VSnS4 (P21/c), (001) surface, 12.4 Å film
functional: PET-OMat-S (machine-learned potential)
surface energy σ: 0.13 J/m²

Mg2Cd3S5 (100) surface (No. 119), 4.1 Å thin film
functional: WC
surface energy σ: 0.48 J/m²

Sr3Al2Si2 (010) surface (No. 71), 11.9 Å thin film
functional: HSEsol
remark: doubtful: it includes the strain energy of another functional's geometry
surface energy σ: 0.93 J/m²

Ti2ZnN (001) surface (No. 63), 4.1 Å thin film
functional: DFT (LDA)
surface energy σ: 2.27 J/m²

Cd2Zn3Se5 (100) surface (No. 119), 6.1 Å thin film
functional: DFT-HSE06
surface energy σ: 0.36 J/m²

L12 MnPt3 (311) surface (No. 221), 3.5 Å thin film
functional: SevenNet-0 (machine-learned potential)
surface energy σ: 1.79 J/m²

Ag7Cu (P4/mmm), (110) surface, 4.0 Å film
functional: DFT-HSE06
remark: doubtful: it includes the strain energy of another functional's geometry
surface energy σ: 0.90 J/m²

La3PtTe2 (100) surface (No. 139), 6.7 Å thin film
functional: DFT-r2SCAN
surface energy σ: 0.79 J/m²

Cs3RbK2Sb2 (11-20) surface (No. 156), 15.4 Å thin film
functional: PET-MAD-S 1.6+D3(BJ) (machine-learned potential)
surface energy σ: 0.33 J/m²

Ti8In (001) surface (No. 139), 5.9 Å thin film
functional: DFT-PBEsol
surface energy σ: 1.85 J/m²

RhNi3 (Pm-3m), (111) surface, 4.1 Å film
functional: SevenNet-0 (machine-learned potential)
surface energy σ: 1.68 J/m²

RuIr2Co2 (10-11) surface (No. 166), 9.1 Å thin film
functional: BEEF-vdW
remark: doubtful: it includes the strain energy of another functional's geometry
surface energy σ: 2.67 J/m²

Sn2Ge3Te5 (Cm), (010) surface, 8.5 Å film
functional: DFT-r2SCAN
remark: doubtful: it includes the strain energy of another functional's geometry
surface energy σ: 0.21 J/m²

Fe (10-10) surface (No. 191), 4.5 Å thin film
functional: PBEsol+SOC
surface energy σ: 2.84 J/m²
observed: Fe (bcc, Im-3m): mean surface energy = 2.1 J/m²

LaNi2Ga (10-10) surface (No. 194), 10.8 Å thin film
functional: PET-OMat-S (machine-learned potential)
surface energy σ: 1.50 J/m²

Hf6CN2 (P-31m), (11-20) surface, 11.1 Å film
functional: DFT-PBEsol
surface energy σ: 2.69 J/m²

NH4At (110) surface (No. 215), 15.4 Å thin film
functional: DFT (LDA)
remark: doubtful: it includes the strain energy of another functional's geometry
surface energy σ: 0.21 J/m²

Fr2AsOF5 (100) surface (No. 107), 6.4 Å thin film
functional: PET-MAD-S 1.6 (machine-learned potential)
surface energy σ: 0.20 J/m²

NbSe4 (100) surface (No. 124), 11.8 Å thin film
functional: DFT-r2SCAN
remark: doubtful: it includes the strain energy of another functional's geometry
surface energy σ: 0.12 J/m²

TiRh (Cmcm), (010) surface, 9.3 Å film
functional: mBEEF
remark: doubtful: it includes the strain energy of another functional's geometry
surface energy σ: 1.76 J/m²

ScTaO4 (010) surface (No. 31), 12.6 Å thin film
functional: DFT-PBEsol
surface energy σ: 0.86 J/m²

CaC4O4 (110) surface (No. 141), 7.3 Å thin film
functional: DFT-HSE06
surface energy σ: 0.36 J/m²

Cs2Rb2OAt2 (100) surface (No. 139), 5.7 Å thin film
functional: PET-MAD-S 1.6 (machine-learned potential)
surface energy σ: 0.16 J/m²

SrAuCuSi2 (100) surface (No. 119), 8.5 Å thin film
functional: DFT-PBEsol
surface energy σ: 1.11 J/m²

Mn3FeNi2 (110) surface (No. 123), 4.0 Å thin film
functional: DFT-PBEsol
surface energy σ: 2.37 J/m²

Ti6CN2O3 (C2/m), (100) surface, 19.1 Å film
functional: DFT-r2SCAN
surface energy σ: 1.50 J/m²

Cu2HfS3 (010) surface (No. 11), 7.3 Å thin film
functional: SevenNet-l3i5 (machine-learned potential)
surface energy σ: 0.43 J/m²

Y6AsSe5 (010) surface (No. 12), 12.1 Å thin film
functional: DFT-HSE06
remark: doubtful: it includes the strain energy of another functional's geometry
surface energy σ: 0.85 J/m²

Ta2Rh3 (100) surface (No. 43), 9.4 Å thin film
functional: vdW-DF-cx
remark: doubtful: it includes the strain energy of another functional's geometry
surface energy σ: 2.85 J/m²

In3Ga2Te5 (100) surface (No. 139), 8.6 Å thin film
functional: HSE12
remark: doubtful: it includes the strain energy of another functional's geometry
surface energy σ: 0.20 J/m²

Sr2CaIr (010) surface (No. 62), 4.8 Å thin film
functional: optB88-vdW
remark: doubtful: it includes the strain energy of another functional's geometry
surface energy σ: 0.54 J/m²

TiCuB (001) surface (No. 63), 4.5 Å thin film
functional: DFT (LDA)
remark: doubtful: it includes the strain energy of another functional's geometry
surface energy σ: 3.21 J/m²